First-principles data

| Compound | Symmetry | Functional | Result |
|---|---|---|---|
| Ru7Nb | P-6m2 | BEEF-vdW | volume 14 A^3/atom |
| Pb3GeSe4 | R-3m | DFT-PBEsol | crystal density 7.893 g/cm^3; mean nearest-neighbour (NN) spacing 2.961 Å; length of lattice vector a 4.207 Å; length of lattice vector c 41.60 Å; avg. NN distance at the Ge site (6 neighbors) 2.842 Å |